- Si vacancy on the Pd/Si-terminated (112̄1) surface of Fe₂P-type Pd₂Si, surface atoms displaced to the lowest-energy structure found in the as-cut cell: DFT (r2SCAN) (remark: not checked against measurements; may depend on the cell's size; may not be converged with the cell's size; the crystal distorts easily, so it may depend on the cell) magnitude of the saddle's imaginary frequency (across [11-2]) 0.2 THz